DFT results

formula; space group; case; theory; result
Sr3Al2N4; Pnna; -; DD-RSH-CAM with spin-orbit coupling; calculated energy band gap 3.53 eV
GeSb2Te5; C2/m; -; r²SCAN+rVV10; magnetic moment per atom 0.00 Bohr magnetons per atom
Mg31GaAsSe31; R3m; -; HSEsol; enthalpy of formation -1.36 eV atom⁻¹
Pb4Zr3TiO12 (PZT 75/25); I4mm; -; r²SCAN+rVV10; "electron effective mass for density of states calculations 0.33 mₑ; density of states effective mass of holes m_dh 1.07 mₑ; minimum interband spacing to the next-higher band over near-edge electron states 0.31 eV; m*_e along the lightest axis 0.27 mₑ; electron effective mass in the heaviest direction 0.39 mₑ; energy of the lowest opposite-spin conduction state above the conduction band minimum 0.00 eV"
Ca3V2O8 (tricalcium divanadate); Fddd; (100) surface; r2SCAN; ionization potential 5.06 eV
CsZr3CoP2Se2; P3m1; -; r2SCAN; "ρ 5.97 g/cm3; cohesive energy per atom 5.23 eV atom⁻¹; D(E_F) 0.197 per eV per atom"
(10-1) MnGa15As15Se surface; Cm; -; r2SCAN; surface energy per unit area 0.54 J/m2
TiV2N3; C2/m; -; r2SCAN; atomic volume 9.2 Å³/atom
NdCoSi; P4/nmm; -; PBEsol; "ρ 7.00 g/cm3; D(E_F) 0.50 per eV per atom"
rock-salt CaSe; Fm-3m; -; r2SCAN; magnetic moment per atom 0.00 Bohr magnetons per atom
Ge4TeSe3; R3m; -; r²SCAN+rVV10; magnetic moment per atom 0.00 Bohr magnetons per atom
Ac4O5S; P-3m1; -; r²SCAN+rVV10; "G 45 GPa; E 117 GPa"
wurtzite-derived Zn3WN4; -; -; r²SCAN+rVV10; atomic volume 12.1 Å³/atom
Na2Pd2Sb; Cmce; -; r²SCAN+rVV10; "G 20 GPa; E 53 GPa"
Hg2InAs2Se6; P-42c; -; r²SCAN+rVV10; "ρ 5.90 g/cm3; cohesive energy per atom 2.64 eV atom⁻¹"
LaTa7O19; P-6c2; -; r2SCAN; "G 36 GPa; E 103 GPa"